First-principles data

## SrRuP (space group P4/nmm)
HISS results
density of states within about 0.2 eV of the Fermi level: 0.405 states/eV per atom

## Fe2Ga2S5 (space group #164), +2.4% uniaxial strain along [11-20], other dimensions held
PBEsol+SOC results
remark: not the ground state
density of states within about 0.2 eV of the Fermi level: 0.847 states/eV per atom
largest spin moment on one atom: 3.277 μB
largest orbital moment on one atom, in size: 0.115 μB

## Mo2Co3Cu (space group #166)
DFT (PBEsol) results
density of states within about 0.2 eV of the Fermi level: 1.472 states/eV per atom
spin polarisation near the Fermi level: -23.28 %
shear modulus (Hill average): 122.7 GPa
Young's modulus (Hill average): 317.6 GPa
elastic constant C11: 451.9 GPa
elastic constant C12: 196.3 GPa

## CoInSi (space group P21/m), +3% biaxial strain in the (010) plane, other dimensions held
hybrid DFT (HSE06) results
density of states within about 0.2 eV of the Fermi level: 0.422 states/eV per atom
energy relative to the unstrained cell: 23.93 meV/atom
mean in-plane stress, positive in tension: 7.743 GPa

## MgNb2B6 (space group #191)
DFT (PBEsol) results
density of states within about 0.2 eV of the Fermi level: 0.160 states/eV per atom
shear modulus (Hill average): 236.3 GPa
Young's modulus (Hill average): 541.1 GPa
elastic constant C11: 609.5 GPa
elastic constant C12: 79.16 GPa
elastic constant C13: 114.0 GPa

## ZnRh2NiC (space group #123)
vdW-DF-cx results
density of states within about 0.2 eV of the Fermi level: 0.265 states/eV per atom

## Ti2SiGe (space group #65)
r2SCAN+rVV10 results
density of states within about 0.2 eV of the Fermi level: 0.563 states/eV per atom

## V3B4 (space group #71), -2% uniaxial strain along [100]
AM05 results
density of states within about 0.2 eV of the Fermi level: 0.412 states/eV per atom

## LiTiZnGa (space group #47)
hybrid DFT (HSE06) results
density of states within about 0.2 eV of the Fermi level: 0.364 states/eV per atom
mean Fermi velocity: 5.342 10⁵ m/s
shear modulus (Hill average): 46.83 GPa
Young's modulus (Hill average): 118.4 GPa
Poisson's ratio (Hill average): 0.264
longitudinal speed of sound in a polycrystal: 5.300 km/s

## kotulskite (palladium monotelluride) (space group #194), +1.2% biaxial strain in the (10-10) plane
DFT (PBEsol) results
density of states within about 0.2 eV of the Fermi level: 0.509 states/eV per atom
mean Fermi velocity: 5.812 10⁵ m/s
Drude plasma energy (mean over directions): 5.837 eV
resistivity times mean free path, ρλ (mean over directions): 10.53 10⁻¹⁶ Ω m²
energy relative to the unstrained cell: 2.183 meV/atom
mean in-plane stress, positive in tension: 1.345 GPa

## VGa (space group Cmcm), on the lattice of TaGa
BEEF-vdW results
density of states within about 0.2 eV of the Fermi level: 0.574 states/eV per atom
mean Fermi velocity: 2.212 10⁵ m/s

## TiCoNiGa (space group #119), at 4 GPa
DFT (LDA) results
density of states within about 0.2 eV of the Fermi level: 0.677 states/eV per atom
mean Fermi velocity: 1.773 10⁵ m/s

## Al4N2PSb (space group #6), +1.5% uniaxial strain along [001]
DFT (r2SCAN) results
density of states within about 0.2 eV of the Fermi level: 0.108 states/eV per atom
energy relative to the unstrained cell: 1.458 meV/atom
uniaxial stress, positive in tension: 1.938 GPa

## CoRh2Ir (space group #119)
DFT (PBEsol) results
density of states within about 0.2 eV of the Fermi level: 1.298 states/eV per atom
mean Fermi velocity: 3.679 10⁵ m/s
spin polarisation near the Fermi level: -7.31 %
shear modulus (Hill average): 165.3 GPa
Young's modulus (Hill average): 415.5 GPa
elastic constant C11: 431.7 GPa

## NbRu2Al (space group #225), +0.5% biaxial strain in the (001) plane
DFT (r2SCAN) results
density of states within about 0.2 eV of the Fermi level: 0.044 states/eV per atom
energy relative to the unstrained cell: 1.098 meV/atom
mean in-plane stress, positive in tension: 2.408 GPa

## Ta3W2 (space group I4/mmm), on the lattice of Ta3Nb2
LDA+SOC results
density of states within about 0.2 eV of the Fermi level: 0.942 states/eV per atom